1. paratellurite (TeO2), indium dopant on a tellurium site: r2SCAN shortest In–O separation, defect charge -1 2.07 angstrom, In dopant offset from the lattice site at q = -1 0.02 angstrom, shortest In–O separation, defect charge -3 2.06 angstrom, In dopant offset from the lattice site at q = -3 0.16 angstrom
2. gaseous SiOClBr, name: bromochlorooxosilicon: binary-encounter-Bethe (BEB) theory on Hartree-Fock orbitals with an ωB97M-V threshold (remark: not checked against measurements) peak electron-impact TICS 10.1 Å², position of the maximum in the electron ionisation cross-section 76 eV
3. bcc W(110) with one surface W vacancy per cell, 114 Å² surface cell: r2SCAN + Boltzmann transport (remark: this method missed its lab check) diffuse scattering fraction 1 - p (0 for specular scattering) 0.408, ⟨Δρ·d⟩ per surface, average over current directions, thick film 5.94 μΩ cm nm, resistivity increase due to surface scattering times film thickness, per surface, for thick films carrying current along [001] 7.07 μΩ cm nm, resistivity increase due to surface scattering times film thickness, per surface, for thick films carrying current along [1-10] 4.81 μΩ cm nm, σ_diff per defect 41.8 Å², defect contribution to resistivity times film thickness, relative to the clean surface and normalized to 1 defect/nm² 6.08 μΩ cm nm
4. β-Ga2O3 (No. 12), nickel dopant on a gallium site, octahedral Ga site, charge -1, 2 unpaired electrons, no free-carrier scattering, 1e20 defects/cm³: HSE06 (partly with r2SCAN force constants) + T-matrix and Boltzmann transport (remark: the same calculation in r2SCAN missed its lab check on dopants that give free carriers; the defect's scattering is probably a little low; leaves out scattering by the defect's spin or reorientation) avg. phonon-defect scattering rate (ΔIFC only, f = 1.5 THz) 0.19 ns⁻¹, avg. phonon-defect scattering rate (ΔIFC only, f = 2 THz) 0.77 ns⁻¹, avg. phonon-defect scattering rate (ΔIFC only, f = 3 THz) 3.4 ns⁻¹, avg. phonon-defect scattering rate (ΔIFC only, f = 4 THz) 15 ns⁻¹, avg. phonon-defect scattering rate (ΔIFC only, f = 6 THz) 20 ns⁻¹
5. thermal ALD of IrSi on Si-terminated IrSi(011) (axes b < a < c) from Ir(EtCp)(cod), then SiH3N(CH3)2, doses: 10 Pa for 2 s then 100 Pa for 10 s, with 5 s purges, cod: 1,5-cyclooctadiene: a mean-field microkinetic model on RPBE//rev-vdW-DF2 (worse than guessing on published processes) (remark: this model missed its lab check; growth from the precursor alone may be false; the model has no sink for the precursor's carbon, so any that stays limits growth; no growth of IrSi; that may be false, as this functional puts deposition too far uphill) net growth per cycle of iridium at a deposition temperature of 200 °C 0.00 atoms/nm², net growth per cycle of silicon at a deposition temperature of 200 °C 0.00 atoms/nm², net growth per cycle of iridium at a deposition temperature of 300 °C 0.00 atoms/nm², net growth per cycle of silicon at a deposition temperature of 300 °C 0.00 atoms/nm², net growth per cycle of iridium at a deposition temperature of 400 °C 0.00 atoms/nm², net growth per cycle of silicon at a deposition temperature of 400 °C 0.00 atoms/nm²
6. Si, pair made of carbon at an interstitial site and substitutional indium, charge 0, spin 1/2, about Cs symmetry, nucleus: Si with 1 C at 1.80 Å, 3 Si at 2.33 to 2.48 Å and 1 In at 3.02 Å, 1.8 Å from the atom with the most spin: PBEsol on HSE06 geometries (remark: sensitive to the k-mesh; rough, as it's sensitive to the k-mesh; the isotropic part lacks core polarization) ²⁹Si isotropic hyperfine coupling constant 8.50 MHz, ²⁹Si anisotropic hyperfine parameter b (with A∥ = a + 2b) -0.31 MHz
7. wurtzite Al0.67Sc0.33N(0001) film sandwiched between N-terminated HfN(111) electrodes under short-circuit conditions, thickness = 8 cation planes, lower-concentration cation in ordered zigzag chains, misfit strain applied to the rock-salt HfN electrodes, abrupt interfaces and a single domain assumed: TASK on r2SCAN+rVV10 geometries (remark: not checked against measurements; an electrode reconstructed) out-of-plane internal field E_int in the film (positive if parallel to the polarization) -5.4 MV/cm
8. monoclinic HfO2, arsenic dopant on a hafnium site, total spin moment of 0 μB in the +1 charge state and 1 μB in the 0 charge state: r2SCAN (remark: one charge is never the lowest (negative U); this method missed its lab check) E(0/+1) - E_VBM 1.91 eV, E_CBM - E(0/+1) 2.68 eV